Computed values

crystal  space group  case  experiment  functional  remark  result
wurtzite copper monochloride  P63mc  (11-20) slab, t_film = 3.8 Å  -  PBE+D3(BJ)  -  electron affinity 2.56 eV
Ni2InBi  Pmn21  (100) surface, 4.0 Å film  -  DFT-PBEsol  -  mean distance to the nearest neighbour 2.496 Å; distance between the film's outermost nuclei 3.596 Å; shortest distance between two atoms 2.445 Å
HfZr7N8  C2/m  Bi_Zr defect (site 2 of 4), 1 out of 14  -  DFT-r2SCAN  -  substitution energy 7.65 eV
Hf2Nb3WN6  P3m1  W_Hf^{0} defect (site 1 of 2), 48-atom simulation cell, with respect to the elemental phases  -  PET-OMat-S (machine-learned potential)  -  defect formation energy 3.07 eV
MoPt2-type VNi2  -  (001) slab, t_film = 7.5 Å  -  DFT-PBEsol  -  density of states within about 0.2 eV of the Fermi level 1.427 states/eV per atom
SnSiGe2  R3m  neutral Ge vacancy (next to 1 Si and 3 Sn), 28-atom cell, from the pure elements  -  DFT (LDA)  doubtful: it includes the strain energy of another functional's geometry  defect formation energy 1.82 eV
fluorite-type Al2Cu  -  (110) slab, t_film = 4.0 Å  -  PBEsol+D3(BJ)  -  work function 4.39 eV
elpasolite cesium sodium yttrium fluoride  -  Va_Cs^{0} defect, 30-site supercell  -  DFT-PBE  -  net spin moment of the cell 1 μB; largest spin moment on one atom 0.076 μB
BiSb (bismuth antimonide)  R3m  (11-20) slab, t_film = 6.7 Å  -  HSE06@PBE  -  theoretical smallest direct gap 0.885 eV
Cr  Im-3m  (111) surface, 11.4 Å film  Cr (Im-3m): work function = 4.6 eV (average value)  WC  -  work function 4.18 eV
AgInSe2 (AISe)  P4/nmm  In_Ag^{0} defect, 32-atom simulation cell, with respect to the elemental phases  -  DFT-PBEsol  doubtful  defect formation energy -1.12 eV
Mg2ZnO3  P-3m1  (11-20) slab, t_film = 4.5 Å  -  DFT-r2SCAN  -  electron affinity 3.44 eV
ZrVN2  P-3m1  neutral Zr vacancy, under -4.5% of biaxial strain in the (0001) plane (on the ordered crystal's own axes), 36-atom cell  -  DFT (LDA)  -  density of states within about 0.4 eV of the Fermi level 0.528 states/eV per atom
VS2 (vanadium(IV) sulfide)  P63/mmc  nanosheet, 1L  -  DFT (LDA)  doubtful  work function 6.26 eV
GeSSe  P3m1  nanosheet, 1L  -  r²SCAN+D3(BJ)  -  energy of formation -0.17 eV/atom
In6Te3Se2S  Cm  nanosheet, 1L  -  DFT (LDA)  doubtful: it includes the strain energy of another functional's geometry  energy of formation -0.32 eV/atom
SnGeO4  P-421m  Bi_Sn defect, 1 out of 4  -  DFT-PBEsol  -  lattice constant a 4.640 Å; lattice constant c 6.211 Å; mean distance from the doped site to its 6 nearest neighbours 2.166 Å; change in volume per atom 3.369 %
Ta2WMo2  C2/m  (100) slab, t_film = 13.0 Å  -  DFT-PBEsol  -  density of states within about 0.2 eV of the Fermi level 0.701 states/eV per atom
PdTeSe  P3m1  Te_Pd^{0} defect, 27-atom simulation cell, with respect to the elemental phases  -  DFT-PBEsol  -  defect formation energy 1.46 eV
EuGe2-type CaSi2  P-3m1  (11-20) surface, 15.5 Å film  -  DFT (LDA)  -  work function 4.12 eV
Zn3CdO4  P-43m  -  -  DFT-PBE  -  volume 13.3 Å³/atom
InGaSe2  P3m1  Ge_Ga defect (site 4 of 4), x_Ge = 8.33%  -  PBE+D3(BJ)  doubtful  net spin moment of the cell 0.251 μB; largest spin moment on one atom 0.041 μB
Ge4Se3S  -  nanosheet  -  SevenNet-l3i5 (machine-learned potential)  -  highest zone-centre vibration of the computed cell 258.9 cm⁻¹; energy of mixing from GeSe and GeS as such sheets 0.725 meV/atom
Zn2TeSe  P-4m2  As_Se defect, 1 out of 8  -  DFT-PBEsol  -  lattice constant a 4.133 Å; lattice constant c 5.846 Å; mean distance from the doped site to its 4 nearest neighbours 2.396 Å; change in volume per atom -0.371 %